We ran TASK on an atomically thin sheet of monoclinic ordered Zr0.5Ti0.5SeTe [No. 10] (3 layers thick) and found that its calculated band gap is 0.00 eV. We ran DFT-HSE06 on a neutral Ag vacancy in AgCu2Cl4 [P-42m] (28-atom cell) and found that its density of states within about 0.4 eV of the Fermi level is 0.184 states/eV per atom, its spin polarisation near the Fermi level is -99.95 %, its net spin moment of the cell is 5 μB and its largest spin moment on one atom is 0.460 μB. When an indium dopant on an iridium site (site 1 of 2) in tetragonal Hf2MnFeIr2Al2 [No. 115] (1 in every 8 substituted) is calculated with DFT-r2SCAN (remark: doubtful), the substitution energy is 3.18 eV. We ran HISS on an atomically thin sheet of monoclinic MnCo2Se6 [No. 12] (2 layers thick) (remark: doubtful: the cells may be in different spin or electronic states, so their differences needn't come from the stated change) and found that its net moment is 0.23 μB/atom. We ran MS-B86bl on tetragonal MgZrSb(001) surface [No. 139] (film 22.1 angstroms in thickness) and found that its calculated band gap is 0.00 eV. When a phosphorus dopant on a silicon site (site 6 of 6) in rhombohedral ordered Sn0.1Ge0.3Si0.6 [No. 160] (1 in every 42 substituted) is calculated with optB86b-vdW (remark: doubtful: it includes the strain energy of another functional's geometry), the substitution energy is 0.44 eV. When tetragonal La2AuGe(110) surface [No. 123] (film 5.1 angstroms in thickness) is calculated with BLYP, the work function is 2.21 eV. We ran MACE-MPA-0 (machine-learned potential) on monoclinic CdGa5Al5O16 [No. 8] and found that its energy of formation is -2.45 eV/atom. We ran TM on monoclinic FePSe(001) surface [No. 14] (film 10.6 angstroms in thickness) (remark: doubtful: the gap is so narrow that the bands may be crossed or inverted) and found that its calculated band gap is 0.12 eV. We ran SOGGA11 on hexagonal Mn3Al9Si [No. 194] (remark: doubtful) and found that its energy of formation is -0.28 eV/atom. When a thallium dopant on a tin site in tetragonal tin(II) oxide (1 in every 16 substituted) is calculated with DFT-r2SCAN, the density of states within about 0.4 eV of the Fermi level is 0.077 states/eV per atom. When a neutral missing antimony atom (4-fold site) in tetragonal Sr2Rh4NiSb3 [No. 115] (30-site supercell) is calculated with r2SCAN+rVV10, the density of states within about 0.4 eV of the Fermi level is 0.702 states/eV per atom, the spin polarisation near the Fermi level is -19.28 %, the net spin moment of the cell is 4.043 μB and the largest spin moment on one atom is 0.909 μB. We ran vdW-DF-cx on a bismuth dopant on a germanium site in Cu2Sb-type manganese aluminum germanide (1 in every 8 substituted) and found that its density of states within about 0.4 eV of the Fermi level is 0.548 states/eV per atom, its spin polarisation near the Fermi level is -9.15 %, its net spin moment of the cell is 17.53 μB and its largest spin moment on one atom is 2.321 μB. When monoclinic Ba6NO3F2(010) surface [No. 12] (film 5.9 angstroms in thickness) is calculated with r2SCAN+D3(BJ)-ATM, the work function is 2.20 eV. We ran BEEF-vdW on neutral antisite gold on the iridium sublattice in orthorhombic Ir2AuZn3 [No. 65] (24-site supercell) and found that its density of states within about 0.4 eV of the Fermi level is 0.278 states/eV per atom. We ran PET-OMAD-S (machine-learned potential) on a neutral Zn vacancy (next to 14 Zn) in HfAgZn14 [Amm2] (32-atom cell, from the pure elements) and found that its defect formation energy is 0.21 eV. When the (101) surface of γ-ZrH [P42/mmc] (10.8 Å film) is calculated with r2SCAN+rVV10, the density of states within about 0.2 eV of the Fermi level is 0.664 states/eV per atom. We ran DFT-PBEsol on CaIn5O8 [F-43m] and found that its density of states within about 0.4 eV of the Fermi level is 0.100 states/eV per atom. When rhombohedral NbCo3NiAg [No. 160] is calculated with rMGGAC, the net moment is 0.64 μB/atom. We ran DFT-HSE06 on triclinic Zn2Cd4S5Se [No. 1] and found that its shear modulus (Hill average) is 22.35 GPa, its Young's modulus (Hill average) is 59.86 GPa, its energy of mixing from Zn6S5Se and Cd6S5Se in the C222 structure is 7.674 meV/atom, its Poisson's ratio (Hill average) is 0.339, its longitudinal speed of sound in a polycrystal is 4.411 km/s and its transverse speed of sound in a polycrystal is 2.175 km/s. We ran DFT (LDA) on a silver dopant on a nickel site (site 3 of 5) in tetragonal Ni12ZnSb3 [No. 123] (4.17% Ag-doped) and found that its density of states within about 0.4 eV of the Fermi level is 0.791 states/eV per atom. We ran DFT-PBEsol on a neutral missing magnesium atom (site 2 of 2) in tetragonal ordered Mg0.5Cd0.25Hg0.25Te [No. 82] (vs. pure elements, 32 atoms/cell) (remark: doubtful) and found that its defect formation energy is 3.36 eV. We ran HSE12 on orthorhombic ZrMnP [No. 62] and found that its density of states within about 0.4 eV of the Fermi level is 0.425 states/eV per atom, its spin polarisation near the Fermi level is -14.97 % and its largest spin moment on one atom is 3.416 μB. We ran DFT-r2SCAN on monoclinic Ir2RhAl4 [No. 10] and found that its density is 9.578 g/cm³, its mean distance to the nearest neighbour is 2.512 Å, its lattice constant a is 7.161 Å, its lattice constant b is 4.204 Å, its lattice constant c is 7.288 Å and its β of the conventional cell is 109.8 °.